Simulation summary

Ga5AlN6 (space group No. 65), +2% equibiaxial strain in (001), other strain components zero / DFT-r2SCAN / energy relative to the unstrained structure: 11.98 meV atom⁻¹ / avg. in-plane stress (+ = tension): 9.844 GPa
Ti4TaCo3 (space group No. 123), uniaxially strained by +1.6% along [110] / EAM (force field) (remark: doubtful) / energy relative to the unstrained structure: 0.885 meV atom⁻¹ / stress along the uniaxial loading direction (positive for tension): 1.210 GPa
RbCaH2F (space group No. 123), uniaxially strained by -0.8% along [100] / DFT-PBEsol / energy relative to the unstrained structure: 0.196 meV atom⁻¹ / stress along the uniaxial loading direction (positive for tension): -0.448 GPa
bismuth tetratitanate (space group No. 12), uniaxially strained by -1% along [010] / DFT-r2SCAN / energy relative to the unstrained structure: 0.959 meV atom⁻¹ / stress along the uniaxial loading direction (positive for tension): -2.499 GPa
LiLa2NbO6 (space group No. 14), (001) biaxial strain, ε = +1% / MACE-MPA-0 (machine-learned potential) / energy relative to the unstrained structure: 1.175 meV atom⁻¹ / avg. in-plane stress (+ = tension): 1.388 GPa
beta-trisilicon tetranitride, sheared by +2.25% between the [0001] and [11-20] axes / r²SCAN+D4 / energy relative to the unstrained structure: 1.794 meV atom⁻¹ / tangential stress: 2.458 GPa
MgAg2SnS4 (space group P-42m), -1% biaxial strain in the (001) plane / SOGGA / energy relative to the unstrained structure: 0.707 meV atom⁻¹ / avg. in-plane stress (+ = tension): -0.480 GPa
ordered Sn0.1Ge0.3Si0.6 (space group No. 119), -3% axial strain along [110] at fixed cross-section / DFT-r2SCAN / energy relative to the unstrained structure: 8.963 meV atom⁻¹ / stress along the uniaxial loading direction (positive for tension): -4.368 GPa
alpha-PbO2-type germanium(IV) oxide (space group No. 60), (001) biaxial strain, ε = +0.75% / DFT-PBEsol / energy relative to the unstrained structure: 1.378 meV atom⁻¹ / avg. in-plane stress (+ = tension): 3.144 GPa
MgYAu2Cd2 (space group No. 164), +1.5% equibiaxial strain in (0001), other strain components zero / PET-MAD-S 1.6 (machine-learned potential) / energy relative to the unstrained structure: 6.449 meV atom⁻¹ / avg. in-plane stress (+ = tension): 3.127 GPa
ordered Sc0.75Al0.25N (space group No. 221), (001) biaxial strain, ε = +1.5% / rMS-RPBEl / energy relative to the unstrained structure: 6.108 meV atom⁻¹ / avg. in-plane stress (+ = tension): 6.021 GPa
In2Ga3As4Sb (space group No. 160), +2% equibiaxial strain in (0001), other strain components zero / SG4 / energy relative to the unstrained structure: 8.125 meV atom⁻¹ / avg. in-plane stress (+ = tension): 2.494 GPa
Ca2SF2 (space group No. 164), sheared by +4.5% between the [0001] and [1-100] axes / r²SCAN+D4 / energy relative to the unstrained structure: 5.610 meV atom⁻¹ / tangential stress: 2.314 GPa
1T-PtS2 (space group P-3m1), +1.5% biaxial strain in the (10-10) plane / r²SCAN+D3(BJ) / energy relative to the unstrained structure: 2.987 meV atom⁻¹ / avg. in-plane stress (+ = tension): 1.705 GPa
titanium monosulphide (space group No. 187), sheared by +0.75% between the [1-100] and [0001] axes / MACE-MPA-0 (machine-learned potential) / energy relative to the unstrained structure: 0.283 meV atom⁻¹ / tangential stress: 0.808 GPa
CuAgIn2Se2Te2 (space group No. 1), sheared by +0.75% between the [010] and [100] axes / DFT-PBEsol / energy relative to the unstrained structure: 0.118 meV atom⁻¹ / tangential stress: 0.178 GPa